Compound & System & Method & Remark & Result \\
\hline
Si(100)-(2×1), with one H on each dimer atom & etch step (*Ge)(*Si)(*SiH)SiF + HF(g) → (*Ge)(*Si)SiF2 + *SiH2 (HF breaking the Si-Si dimer bond; Ge in place of one of the site's Si neighbours), 1.18 nm² cell & ωB97M-V//r²SCAN+rVV10 & not checked against measurements & E$_{ads}$ of the reactant prior to reaction (more negative = stronger binding) -0.37 eV; product energy with respect to the separated reactants -1.64 eV \\
additional La atom in organosilicate glass (SiCOH) containing one CH3 group for every three Si & defect charge +1, ensemble average over cells & PBEsol on r²SCAN geometries & not checked against measurements; the glass is a bond-switching model; a lower path may be missing & migration energy barrier to a distance of 10 Å, referenced to the lowest site 2.92 eV \\
HfO$_{2}$(-111) (monoclinic, fluorinated, F coverage 18.3 nm⁻²) & C atom (bonded to 3 F and C; one of 2 alike) of intact adsorbed hexafluoroacetylacetone (enol), adsorbate coverage of 0.76 per nm² & r²SCAN+rVV10 & the surface is metastable, as it has a lower form; a bond of the surface opens & C-F bond length (min) 1.32 Å; longest C–F bond length 1.34 Å; bond distance R(C–C) 1.55 Å; height along the surface normal, measured from the adsorbate-free slab's topmost heavy atom 1.8 Å \\
reaction SiFI* → SiI* + F* on Ru/Si-terminated CsCl-type RuSi(110) & - & harmonic transition-state theory on r²SCAN+rVV10//rev-vdW-DF2 & the same calculation in rev-vdW-DF2 missed its lab check on barriers & log₁₀ of the forward rate constant k$_{f}$ (s⁻¹) at 200 °C 3.8; log₁₀ of the forward rate constant k$_{f}$ (s⁻¹) at 300 °C 5.3; log₁₀ of the forward rate constant k$_{f}$ (s⁻¹) at 400 °C 6.4; 300 °C reverse rate constant per site at unit coverages, log10(k/s⁻¹) 11.4 \\